DFT results

## AuPt in P63/mmc, no. 194
r2SCAN results
bulk resistivity at room temperature: 5.7 micro-ohm cm
experimental value: Au0.5Pt0.5 (alloy): resistivity 43.5 μΩ cm (quenched single-phase solid solution, approximate maximum near 50% Au)

## Hf2P6Sc3Zr in C2/m, no. 12
r2SCAN results
enthalpy of formation: -1.60 eV/atom